First-principles data

compound; case; functional; remark; result
the Ta adatom on Si-terminated CuAl2-type Ta2Si(211); top atoms shifted to the lowest form found in the cut's own cell; r²SCAN; "not checked against measurements; a lower path may exist; may include the magnetism of the slab's underside; uses lower magnetic states in which it wasn't relaxed; this form of the face wouldn't be stable in equilibrium"; "Vineyard attempt frequency (across [-111]) 590 THz; magnitude of the saddle's imaginary frequency (across [-111]) 2.7 THz"
Al vacancy on Al-terminated fluorite AuAl2(111); bulk-truncated surface, most stable termination; r²SCAN; "not checked against measurements; this ideal face wouldn't be stable in equilibrium"; "Vineyard attempt frequency 33 THz; magnitude of the saddle's imaginary frequency 1.0 THz"
Ru_ad on Ru/Si-terminated RuSi(211) (CsCl type); ideal bulk-truncated surface; r²SCAN; "not checked against measurements; its lowest form is Ru on Si's site plus Si adatom; a lower path may exist; may include the magnetism of the slab's underside; uses lower magnetic states in which it wasn't relaxed; this ideal face wouldn't be stable in equilibrium"; "Vineyard attempt frequency (across [01-1]) 190 THz; magnitude of the saddle's imaginary frequency (across [01-1]) 1.9 THz"
the Al vacancy on Al/Zr-terminated L12 Al3Zr(100); ideal cut, lowest-energy termination; r²SCAN; "not checked against measurements; may include the magnetism of the slab's underside; uses lower magnetic states in which it wasn't relaxed"; "Vineyard attempt frequency 31 THz; magnitude of the saddle's imaginary frequency 3.5 THz"
Ti vacancy on Si-terminated C49 TiSi2(021); ideal bulk-truncated surface; r²SCAN; "not checked against measurements; its lowest form is Si vacancy plus Ti vacancy plus Si adatom; a lower path may exist; another, rearranged cut of this plane is lower; this ideal face wouldn't be stable in equilibrium"; "Vineyard attempt frequency (across [100]) 560 THz; magnitude of the saddle's imaginary frequency (across [100]) 3.4 THz"